{"formula": "CuSO3", "sg": "C2/m", "case": "Se substituting for O (2-fold site), 1 in 18", "xc": "r2SCAN+D3(BJ)", "net magnetic moment of the simulation cell (spin only) [Bohr magnetons]": 0.000, "maximum spin magnetic moment on a single atom [Bohr magnetons]": 0.621}